DFT results

single phosphorus atom on the (0001) face of osmium
functional: r2SCAN+rVV10
remark: this method missed its lab check on barriers
minimum activation energy for surface diffusion by hopping: 0.556 eV